{"compound": "C on O's site with added H near the interface of amorphous SiO2 on amorphous InGaZnO4 (model 2)", "system": "6.6 Å into the amorphous InGaZnO4 from interface 1", "method": "r²SCAN", "remark": "one site in one model; includes a wider rearrangement of the stack; an unsure charge correction; the defect moves or rebonds away from this site; its depth differs with its charge; not checked against measurements", "binding energy of H relative to a free H atom (positive if bound), charge state +4 before and after binding [eV]": 2.65}